According to r2SCAN meta-GGA, Ba2RhPt3As4 (space group P-4m2) has an ε1 at 633 nm of -3.4 and an imaginary part of the dielectric function at 633 nm of 10.
According to r2SCAN meta-GGA, Sr3Cu2Au4 (space group C2/m) has an ε1 at 633 nm of -4.4 and an imaginary part of the dielectric function at 633 nm of 11.
At the r2SCAN meta-GGA level, La6RuRhIn2 (space group R-3) shows an ε1 at 633 nm of -3.8 and an imaginary part of the dielectric function at 633 nm of 22.
At the r2SCAN meta-GGA level, BaAuAl2Sn (space group I4mm) shows an ε1 at 633 nm of 6.4 and an imaginary part of the dielectric function at 633 nm of 28.
At the r2SCAN meta-GGA level, YAg2Ga (space group P63/mmc) shows an ε1 at 633 nm of 4.5 and an imaginary part of the dielectric function at 633 nm of 13.
At the r2SCAN meta-GGA level, ScVGe (space group P4/nmm) shows an ε1 at 633 nm of 6.0 and an imaginary part of the dielectric function at 633 nm of 21.
At the r2SCAN meta-GGA level, Zr6GaSn (space group Pm-3) shows an ε1 at 633 nm of -5.6 and an imaginary part of the dielectric function at 633 nm of 21.
At the r2SCAN meta-GGA level, YZr (space group Cmcm) shows an ε1 at 633 nm of -1.7 and an imaginary part of the dielectric function at 633 nm of 29.
At the r2SCAN meta-GGA level, PrZnGa (space group P63/mmc) shows an ε1 at 633 nm of -0.07 and an imaginary part of the dielectric function at 633 nm of 13.
At the r2SCAN meta-GGA level, Nb2Ru3Pt3 (space group Pmmm) shows an ε1 at 633 nm of 6.3 and an imaginary part of the dielectric function at 633 nm of 49.
At the r2SCAN meta-GGA level, YNi4Ag (space group F-43m) shows an ε1 at 633 nm of -11 and an imaginary part of the dielectric function at 633 nm of 23.
At the r2SCAN meta-GGA level, ScAuAl (space group P-62c) shows an ε1 at 633 nm of -0.28 and an imaginary part of the dielectric function at 633 nm of 21.
At the r2SCAN meta-GGA level, TiMoFe4 (space group F-43m) shows an ε1 at 633 nm of 0.06 and an imaginary part of the dielectric function at 633 nm of 32.
According to r2SCAN meta-GGA, MgPd2Au (space group Fm-3m) has an ε1 at 633 nm of -8.0 and an imaginary part of the dielectric function at 633 nm of 14.
At the r2SCAN+rVV10 level, MgBi2 (space group P4/nmm) shows an ε1 at 633 nm of -6.1 and an imaginary part of the dielectric function at 633 nm of 8.7.
At the r2SCAN+rVV10 level, Ni2PdTe6 (space group P-31m) shows an ε1 at 633 nm of -15 and an imaginary part of the dielectric function at 633 nm of 22.